Calculated properties

HSE gives AgCuGa2 (I-4m2) a calculated energy gap of 0.00 eV.

HSE predicts that K₃TeO₄Cl (P4̄3m) has a calculated energy gap of 5.07 eV.